First-principles data

the fcc Ir(111) / 7 atomic planes of N-terminated rock-salt TaN(111) / fcc Ir(111) junction, listed from the bottom up, matched at 4:3:4 surface cells, strained by up to 0.7%, each crystal's close-packed rows turned from the last one's by 30° then 30°, the two leads aligned; r2SCAN + Landauer transport (remark: this method missed its lab check on sharp joins of pure metals; an idealized interface; sensitive to the Fermi level; a layer is distorted or partly rebuilt); specific resistance: 40.7 fΩ m²; mean electron reflection probability: 98.7 %; Landauer conductance per area: 0.02425 ×10¹⁵ S/m²
N-terminated rock-salt TaN(111) / C54 TiSi2(001) junction, named from the bottom of the stack upward, surface meshes matched 7:3, strained up to 0.3% to fit, 18° angle between close-packed rows of adjacent crystals, a and c taken as the shortest and longest axes; LAK + Landauer transport (remark: the same calculation in r2SCAN missed its lab check on sharp joins of pure metals; an idealized interface; a layer is distorted or partly rebuilt); specific resistance: 2.48 fΩ m²; mean electron reflection probability (incident from the upper TiSi2): 50.4 %; Landauer conductance per area: 0.2703 ×10¹⁵ S/m²